Simulation summary

[HSE06] TiSi2 [P3212], Zn substituting for Ti, 1 in 9 (remark: doubtful: the average over energy may be far from the value at the Fermi level itself, and can even change the other way): density of states within about 0.4 eV of the Fermi level = 0.288 states/eV per atom
[HSE06] Cs2CdTiO4 [I-4]: volume = 21 Å³ per atom
[PBE0@PBE] Al3PAs2 [Imm2], (010) slab, 17.9 Å film: electron affinity = 3.9 eV
[PBEsol] Ni2AuGa, (100) film, about 9 Å thick (on the ordered crystal's own axes): work function = 4.5 eV